Formula & Space group & Functional & Result \\
\hline
Cd$_{3}$Sn$_{2}$TeI$_{4}$Br$_{4}$ & P-3m1 & r2SCAN+rVV10 & cell volume per atom 33.1 Å³ per atom \\
MnFeAl$_{12}$ & Amm2 & DFT-r2SCAN & K$_{0}$ 104 GPa \\
FeSi$_{15}$H$_{14}$ & P3 & DFT-r2SCAN & density 1.86 g/cm³; energy relative to the most stable decomposition products 93 meV per atom; cohesive energy (E$_{coh}$) 3.52 eV/atom \\
BiZnO3 & R3 & the study of doping limits (r2SCAN, against HSE06's band edges) & n-type doping limit below the CBM 1.21 eV \\